First-principles data

Q: What does r2SCAN give for a neutral Fe vacancy (site 2 of 2) in FeNi2 (P-62m) (27-atom cell)?
A: The average outward displacement of the defect's nearest neighbors is -0.133 Å and the maximum atomic displacement in the host lattice is 0.615 Å.

Task: estimate the r2SCAN result for a neutral Pd-site vacancy (next to 8 Pd and 4 Ti) in tetragonal TiPd₆Bi (P4/mmm, no. 123) (32-atom cell).
Answer: average outward displacement of the defect's nearest neighbors -0.076 Å and maximum atomic displacement in the host lattice 0.126 Å

Task: estimate the PBEsol result for a neutral Zr-on-Hf antisite in orthorhombic HfZrO₂Se₂ (Pmm2, no. 25) (24-atom cell).
Answer: average outward displacement of the defect's nearest neighbors 0.005 Å and maximum atomic displacement in the host lattice 0.040 Å

Task: estimate the HSE06 result for a neutral S-site vacancy (site 2 of 3) in monoclinic Mg₃Zn₃S₅Se (Cm, no. 8) (36-atom cell).
Answer: average outward displacement of the defect's nearest neighbors -0.255 Å and maximum atomic displacement in the host lattice 0.487 Å

Q: What does r2SCAN+rVV10 give for a neutral S-on-Te antisite in hexagonal MoSTe (P6̄m2, no. 187) (54-atom cell)?
A: The average outward displacement of the defect's nearest neighbors is -0.033 Å and the maximum atomic displacement in the host lattice is 0.089 Å.

Q: What does r2SCAN give for a neutral Co-on-Ga antisite in Heusler HfCo₂Ga (32-atom cell)?
A: The average outward displacement of the defect's nearest neighbors is -0.067 Å and the maximum atomic displacement in the host lattice is 0.067 Å.

Q: What does r2SCAN give for a neutral Sr vacancy (4-fold site) in Sr5Ag3 (Fmmm) (32-atom cell)?
A: The average outward displacement of the defect's nearest neighbors is 0.146 Å and the maximum atomic displacement in the host lattice is 0.266 Å.

Task: estimate the r2SCAN result for a neutral Zn-on-Ag antisite in Ag3Zn3In (P63/m) (28-atom cell).
Answer: average outward displacement of the defect's nearest neighbors -0.020 Å and maximum atomic displacement in the host lattice 0.058 Å